Computed values

Zn (space group R-3m) by optB88-vdW (remark: doubtful) -> Fermi velocity averaged over the Fermi surface 13.98 10⁵ m/s
SnCuO<sub>2</sub> (space group P4mm) by r2SCAN -> Fermi velocity averaged over the Fermi surface 4.464 10⁵ m/s
Mn<sub>2</sub>STe (space group R-3m), +2.4% uniaxial strain along [0001] by PBEsol -> Fermi velocity averaged over the Fermi surface 2.035 10⁵ m/s, maximum local spin moment 3.744 μ_B, strain-induced change in total energy 1.976 meV per atom, σ<sub>uniaxial</sub> (tensile > 0) 1.496 GPa
MoZrN<sub>2</sub> (space group P-6m2), +2% biaxial strain in the (10-10) plane, other dimensions held by r2SCAN (remark: doubtful) -> Fermi velocity averaged over the Fermi surface 2.403 10⁵ m/s
B2 AlNi, on the lattice of RuAl by LDA (remark: doubtful) -> Fermi velocity averaged over the Fermi surface 6.828 10⁵ m/s
GeC (space group P-6m2) by PBE -> Fermi velocity averaged over the Fermi surface 9.883 10⁵ m/s, total-energy difference E − E_Cm 837.9 meV per atom
BiZn<sub>2</sub>Br (space group R3m) by PBEsol+D3(BJ) (remark: doubtful) -> Fermi velocity averaged over the Fermi surface 3.624 10⁵ m/s
AlCo<sub>2</sub>Ir (space group Immm), -1.5% uniaxial strain along [100] by PBEsol -> Fermi velocity averaged over the Fermi surface 2.315 10⁵ m/s, spin polarization near E<sub>F</sub> -49.56 %, maximum local spin moment 1.521 μ_B, strain-induced change in total energy 1.849 meV per atom, σ<sub>uniaxial</sub> (tensile > 0) -3.503 GPa
CaSi<sub>2</sub> (space group P6/mmm), on the lattice of BaSi2 by revPBE (remark: doubtful) -> Fermi velocity averaged over the Fermi surface 7.479 10⁵ m/s
GePb3 (space group P-4m2) by PBEsol (remark: doubtful) -> Fermi velocity averaged over the Fermi surface 5.990 10⁵ m/s
α-Ta<sub>2</sub>C, -1% biaxial strain in the (0001) plane by PW91 (remark: doubtful) -> Fermi velocity averaged over the Fermi surface 4.020 10⁵ m/s
In (space group I41/amd) by rev-vdW-DF2 (remark: doubtful) -> Fermi velocity averaged over the Fermi surface 12.08 10⁵ m/s
Ag3P (space group Pmm2) by PBEsol (remark: doubtful) -> Fermi velocity averaged over the Fermi surface 7.479 10⁵ m/s
Ge<sub>2</sub>Sn (space group I4/mmm) by r2SCAN (remark: doubtful) -> Fermi velocity averaged over the Fermi surface 12.31 10⁵ m/s
PtCu3 (space group Pm-3m) by PBE (remark: doubtful) -> Fermi velocity averaged over the Fermi surface 5.194 10⁵ m/s
TiHfN<sub>2</sub> (space group P-6m2) by SCAN (remark: doubtful) -> Fermi velocity averaged over the Fermi surface 4.407 10⁵ m/s
HgTiNSb (space group P3m1) by LDA -> Fermi velocity averaged over the Fermi surface 2.234 10⁵ m/s
NiAs (space group F-43m) by PBEsol (remark: doubtful) -> Fermi velocity averaged over the Fermi surface 6.325 10⁵ m/s
PbAg<sub>2</sub> (space group Fm-3m) by PBEsol -> Fermi velocity averaged over the Fermi surface 10.45 10⁵ m/s, elastic modulus C<sub>11</sub> 55.55 GPa, elastic modulus C<sub>12</sub> 64.01 GPa, elastic modulus C<sub>44</sub> -8.19 GPa, direction-averaged ω<sub>p</sub> 7.037 eV, direction-averaged resistivity scaling figure of merit (ρ<sub>0λ</sub>) 10.64 10⁻¹⁶ Ω m²
hcp Ni, +1.6% uniaxial strain along [1-100], other dimensions held by LDA (remark: doubtful) -> Fermi velocity averaged over the Fermi surface 1.952 10⁵ m/s
GaAuOTe (space group R3m), at 2 GPa by PBE (remark: doubtful) -> Fermi velocity averaged over the Fermi surface 8.569 10⁵ m/s
SnBaCSe (space group R3m), at 2 GPa by optB88-vdW -> Fermi velocity averaged over the Fermi surface 2.100 10⁵ m/s
4H-Ag (space group P63/mmc), started as P63/mmc by LDA (remark: doubtful) -> Fermi velocity averaged over the Fermi surface 13.86 10⁵ m/s
Ni3Si (space group Fm-3m) by PBEsol -> Fermi velocity averaged over the Fermi surface 4.643 10⁵ m/s
ZnSiSb<sub>2</sub> (space group P4/mmm) by WC -> Fermi velocity averaged over the Fermi surface 10.40 10⁵ m/s
L10 NiCu (space group P4/mmm), +1% uniaxial strain along [110], other dimensions held by PBEsol -> Fermi velocity averaged over the Fermi surface 2.787 10⁵ m/s, strain-induced change in total energy 0.833 meV per atom, σ<sub>uniaxial</sub> (tensile > 0) 2.395 GPa
CoSe (space group P6<sub>3</sub>/mmc), +1.5% uniaxial strain along [0001], other dimensions held by LDA (remark: doubtful) -> Fermi velocity averaged over the Fermi surface 3.173 10⁵ m/s
SnPd<sub>3</sub> (space group P-6m2) by revTPSS -> Fermi velocity averaged over the Fermi surface 4.028 10⁵ m/s
TlGaBi2 (space group P4/mmm) by PBE (remark: doubtful) -> Fermi velocity averaged over the Fermi surface 8.952 10⁵ m/s
Ir<sub>2</sub>NbTa (space group P4/mmm) by PBE (remark: doubtful) -> Fermi velocity averaged over the Fermi surface 5.303 10⁵ m/s
InCu<sub>3</sub> (space group P-3m1), at 4 GPa by LDA -> Fermi velocity averaged over the Fermi surface 8.585 10⁵ m/s
AlCu (space group R-3m), +0.5% biaxial strain in the (10-10) plane by r2SCAN (remark: doubtful) -> Fermi velocity averaged over the Fermi surface 8.012 10⁵ m/s